VOF3 (space group Cm, no. 8) by r2SCAN+rVV10 shifted to the HSE06 gap → threshold energy for direct absorption of 1 per micrometer 5.02 eV, theoretical energy difference ΔE (absorption onset minus band gap) 0.17 eV, threshold energy for direct absorption of 10 per micrometer 5.49 eV, direct absorption coefficient at 589 nm 0.00 per μm, photovoltaic efficiency limit of a 0.5 μm film from direct optical transitions 0.0 %
Ru2UGd (space group P4/mmm, no. 123) by DFT (r2SCAN) → ΔEf -0.35 eV per atom
AuPd4Sc (space group Cmmm, no. 65) by DFT (r2SCAN) → Sc 3d projected DOS at the Fermi level (states/eV per Sc atom) 0.23, Pd 4d projected DOS at the Fermi level (states/eV per Pd atom) 0.20, Au 5d projected DOS at the Fermi level (states/eV per Au atom) 0.062
Cu3TmBa2O6 (space group P4/mmm, no. 123) by DFT (r2SCAN) → Néel temperature excluding 4f moments 224 K, TMF (4f moments excluded) 382 K, θCW without 4f moments -332 K, width of the magnon spectrum 459 meV, maximum spin-wave velocity 140 km s⁻¹, magnon velocity (minimum) 6.9 km s⁻¹